When orthorhombic MoN2W (Pmc2_1) (biaxial ε∥ = -0.8%, (010) plane) is calculated with PBEsol, the cell parameter a is 2.815 Å, the lattice parameter b is 4.969 Å, the cell parameter along the c axis is 5.627 Å, the mass per unit volume is 12.99 g/cm3, the average nearest-neighbor distance ⟨dNN⟩ is 2.140 Å and the shortest W–X distance (X in the first shell) is 2.133 Å.
We ran PET-MAD-S 1.6 (machine-learned potential) on monoclinic O5WZr (Pm) (biaxial ε∥ = -1%, (001) plane) and found that its volume per atom is 13 Å3/atom.
We ran r2SCAN on NbTiAl10 (P312) (remark: doubtful: it includes the strain energy of another functional's geometry) and found that its E_f is -0.2 eV per atom.
We ran MACE-MPA-0 (machine-learned potential) on cubic Ag2AuIn (Fm-3m) (pressurized to 12 GPa) and found that its volume per atom is 17 Å3/atom.
When tetragonal AuCu2Ti (P4/mmm) (biaxial ε∥ = -1%, (001) plane) is calculated with PBEsol, the relative change in the (001) interplanar spacing is 1.426 %.
We ran PBE on monoclinic Ir2NiRuSi8 (Cm) and found that its calculated band gap Eg is 0.0 eV.
When K2TaNbO6 (P4/mmm) is calculated with PET-MAD-S 1.6 (machine-learned potential), the volume per atom is 13 Å3/atom.
We ran MACE-MPA-0 (machine-learned potential) on cubic Ge2LuO6Ta (Fm-3m) and found that its wavenumber of the lowest-lying optical phonon at the Brillouin zone centre (negative if imaginary) is -269.2 cm^-1.
We ran PET-OMat-S (machine-learned potential) on rhombohedral AuGaTe2 (R3m) and found that its wavenumber of the lowest-lying optical phonon at the Brillouin zone centre (negative if imaginary) is 29.73 cm^-1.
When LaPd2Ge2 (I4/mmm) (at 6 GPa) is calculated with LDA, the density of states N(E) averaged over approximately EF ± 0.2 eV is 0.559 states/eV per atom.
We ran GFN1-xTB (tight binding) on titanium dioxide(B) (biaxial ε∥ = -3%, (001) plane) (remark: doubtful) and found that its direction-averaged hole mass mh (harmonic mean) is 2.941 mₑ. Measurements on unstrained TiO2 (anatase, I41/amd) find a hole mass of 0.8 m_e (298 K).
We ran SCAN on tetragonal O6TeW (P4/mmm) (remark: doubtful) and found that its density of states N(E) averaged over approximately EF ± 0.2 eV is 0.046 states/eV per atom.
We ran PBE on tetragonal HfSe4Ti (P-4m2) and found that its volume per atom is 23 Å3/atom.
We ran PBE on orthorhombic calcium carbonate (Pnma) (+1% [001] uniaxial strain) and found that its E_strain is 0.105 meV/atom and its uniaxial normal stress (compression negative) is 0.411 GPa.
When InGa3AlAs5 (Imm2) (Imm2 order with 20% unlike pairs) is calculated with LDA (remark: doubtful: it includes the strain energy of another functional's geometry), the energy relative to the Imm2 ordering with 40% unlike pairs is -2.199 meV/atom.
We ran PBEsol on monoclinic Si4Ti3Zr (P2_1/m) (+0.75% [010] uniaxial strain) (remark: doubtful: the average over energy may be far from the value at the Fermi level itself, and can even change the other way) and found that its density of states N(E) averaged over approximately EF ± 0.4 eV is 0.385 states/eV per atom.
We ran PBE+D3(BJ) on trigonal In8S3Se5 (P3m1) (+1.5% [1-100]/[11-20] shear strain) and found that its E_strain is 0.436 meV/atom and its tangential stress is 0.339 GPa.
When hexagonal Co6NbTi (P-6m2) (+0.75% [0001]/[1-100] shear strain) is calculated with revTPSS, the density of states N(E) averaged over approximately EF ± 0.2 eV is 0.936 states/eV per atom and the highest spin magnetic moment among all atomic sites is 0.001 Bohr magnetons.
When MgO (Fm-3m) (+1.5% uniaxial strain along [110]) is calculated with PBE, the εs is 11. Experimentally, unstrained MgO (Fm-3m) has a static permittivity of 10 (298 K).
When trigonal BaCu2GeO4 (P-3m1) is calculated with PBEsol (remark: doubtful: it includes the strain energy of another functional's geometry), the E_f is -1.0 eV per atom.
We ran LAK on tetragonal Ba2BiO6Ta (P4/mmm) (pressurized to 2.5 GPa) and found that its density of states N(E) averaged over approximately EF ± 0.2 eV is 0.092 states/eV per atom.
We ran LDA on La2GaScO6 (P4/mmm) (at 10 GPa) and found that its cell parameter a is 3.872 Å, its cell parameter along the c axis is 7.636 Å, its mass per unit volume is 7.087 g/cm3, its average nearest-neighbor distance ⟨dNN⟩ is 2.059 Å, its shortest O–X distance (X in the first shell) is 1.843 Å and its first-shell O bond distance (max.) is 1.975 Å.
We ran PET-MAD-S 1.6 (machine-learned potential) on TlInAs2 (P4/mmm) and found that its E_f is 0.1 eV per atom.
We ran PET-OMAD-S (machine-learned potential) on tetragonal Cu3Ni2 (I4/mmm) (+3% [110] uniaxial strain) and found that its volume per atom is 11 Å3/atom.